First-principles data

Co3FePd2 in P2/m, constrained to the FeCo3Ni2 lattice
functional: PET-OMat-S (machine-learned potential)
remark: without LO-TO splitting
ω_max(Γ): 350 cm-1

FeNaO6Pb2 in R3
functional: r2SCAN
E_form: -1.26 eV atom⁻¹

orthorhombic Ba2In2O5, uniaxial strain ε = +1.2% along [100]
functional: r2SCAN
elastic strain energy: 0.680 meV per atom
uniaxial stress σ (positive in tension): 1.069 GPa

C2MoV in R3m
functional: mBEEF
computed band gap: 0.00 eV

Ge4NiPt3Ti4 in P-43m
functional: MS2
remark: doubtful: it includes the strain energy of another functional's geometry
E_form: -0.83 eV atom⁻¹

AsB5N2P2 in I-4m2
functional: PET-OMat-S (machine-learned potential)
V/N: 9.7 A^3/atom

Au2Ti3W in P4/mmm
functional: HISS
remark: doubtful
largest local magnetic moment (spin contribution): 1.153 μB

RhAsS in Pca21
functional: r2SCAN
V/N: 16.3 A^3/atom

O2SrZn in P3121
functional: rigid-ion Morse (force field)
polycrystalline shear modulus in the Voigt-Reuss-Hill approximation: 25.77 GPa
Young's modulus (Voigt–Reuss–Hill average): 70.33 GPa
c11: 131.8 GPa
c12: 82.45 GPa
c13: 64.49 GPa
c33: 104.6 GPa

Pb5Sn3 in R3m
functional: r2SCAN
lowest optical phonon frequency at Γ (imaginary shown as negative): 17.32 cm-1

Cd2SnTe5Zn2 in R3m
functional: HSE06
remark: without LO-TO splitting
ω_max(Γ): 177 cm-1

BN in F-43m, [110]–[001] shear strain: +0.75%
functional: r2SCAN
lowest optical phonon frequency at Γ (imaginary shown as negative): 1033 cm-1